Simulation summary

r2SCAN+rVV10 run on Si2Se3 [No. 62] finished: density = 4.30 g/cm^3, ΔE vs. competing phases = 242 meV per atom, atomisation energy per atom = 3.76 eV atom⁻¹
DFT-r2SCAN run on titanium aluminum carbide Ti6Al2C [No. 225] finished: density = 4.21 g/cm^3, ΔE vs. competing phases = 48 meV per atom, atomisation energy per atom = 5.21 eV atom⁻¹, DOS(E_F) = 1.16 per eV per atom
r2SCAN+rVV10 run on Sc2TiO5 [Cmcm] finished: density = 3.64 g/cm^3, ΔE vs. competing phases = 13 meV per atom, atomisation energy per atom = 7.15 eV atom⁻¹
DFT-r2SCAN run on indium chromium technetium selenide InCr3Tc2Se8 [No. 166] finished: density = 5.98 g/cm^3, ΔE vs. competing phases = 276 meV per atom, atomisation energy per atom = 3.68 eV atom⁻¹
DFT-r2SCAN run on ThOSe [No. 129] finished: density = 9.41 g/cm^3, ΔE vs. competing phases = -98 meV per atom, atomisation energy per atom = 6.98 eV atom⁻¹ [measured: density 9.61 g/cm³ (PbFCl type, directly measured density)]
DFT-r2SCAN run on monoclinic Ag3VO4 finished: density = 6.30 g/cm^3, ΔE vs. competing phases = -49 meV per atom, atomisation energy per atom = 4.34 eV atom⁻¹
DFT-r2SCAN run on barium lanthanum telluride BaLa2Te3 [No. 164] finished: density = 5.97 g/cm^3, ΔE vs. competing phases = 16 meV per atom, atomisation energy per atom = 4.70 eV atom⁻¹, DOS(E_F) = 0.48 per eV per atom
r2SCAN+rVV10 run on Hg2GeSe4 [No. 82] finished: density = 7.09 g/cm^3, ΔE vs. competing phases = -15 meV per atom, atomisation energy per atom = 2.61 eV atom⁻¹ [measured: density 7.223 g/cm³ (low-temperature tetragonal, 298 K, calculated from lattice parameters, X-ray)]
DFT-r2SCAN run on BiSbTe2S [No. 160] finished: density = 6.37 g/cm^3, ΔE vs. competing phases = 6 meV per atom, atomisation energy per atom = 2.72 eV atom⁻¹
r2SCAN+U run on trirutile Ta2VO6 finished: density = 8.09 g/cm^3, ΔE vs. competing phases = -60 meV per atom
r2SCAN+U run on molybdenum oxide MoO2 [No. 62] finished: density = 5.95 g/cm^3, ΔE vs. competing phases = 83 meV per atom, DOS(E_F) = 0.06 per eV per atom [measured: MoO2 (P21/c): density 6470 kg/m³, or 6.47 g/cm³ (298 K)]
r2SCAN+rVV10 run on Mg3TeO6 [R-3] finished: density = 4.50 g/cm^3, ΔE vs. competing phases = -46 meV per atom, atomisation energy per atom = 4.90 eV atom⁻¹ [measured: density 4.47 g/cm³ (rhombohedral Mg3TeO6 type, X-ray density)]